DFT results

| crystal | symmetry | case | functional | result |
|---|---|---|---|---|
| GeSe₂Te₃Y₆ | C2/m, monoclinic | (010) slab, 18.6-Å-thick slab | WC | E_vac − E_F 2.57 eV |
| barium platinum nickel germanide Ba₂Pt₄NiGe₃ | P4̄m2, tetragonal | - | HISS | near-Fermi-level density of states (DOS, window half-width ≈ 0.4 eV) 0.490 states/eV per atom |
| Ti₂Cu₃Al intermetallic | Cmmm, orthorhombic | (100) slab, 6.2-Å-thick slab | r2SCAN meta-GGA | near-Fermi-level density of states (DOS, window half-width ≈ 0.2 eV) 0.659 states/eV per atom; degree of spin polarisation around E_F 23.11 %; largest single-site spin moment (m_max) 0.828 μB |
| indium gallium aluminum phosphide InGaAl₅P₇ | R3m, rhombohedral | neutral phosphorus vacancy (VP) (site 4 of 7), 42-atom simulation cell | r2SCAN meta-GGA | mean outward NN displacement Δr around the defect -0.178 Å; displacement d_max of the most displaced host atom 0.356 Å |
| Pd3S | Cmcm | P substituting for S, 6.25% P | r2SCAN meta-GGA | lattice parameter a 7.353 Å; unit-cell parameter b 5.359 Å; lattice parameter c 6.401 Å; mean distance between the dopant and its 6 nearest neighbours 2.311 Å; atomic volume change ΔΩ/Ω_0 -0.106 % |
| HgSe₂TeZn₂ | P3m1, trigonal | (112̄0) slab, 4.2-Å-thick slab | HSE06 hybrid DFT | surface energy σ 0.16 J/m2 |
| Ta₄Mo₂RuCo intermetallic | R3̄m, rhombohedral | molybdenum-site vanadium, site fraction 1/8 | MACE-MPA-0 (machine-learned potential) | substitutional energy 0.35 eV |
| TiAlMo₁₂ intermetallic | P2/m, monoclinic | - | r2SCAN meta-GGA | ρ 9.334 g cm⁻³; mean nearest-neighbour distance 2.670 Å; lattice parameter a 6.885 Å; unit-cell parameter b 4.440 Å; lattice parameter c 7.692 Å; angle between the a and c axes of the conventional cell 111.9 deg |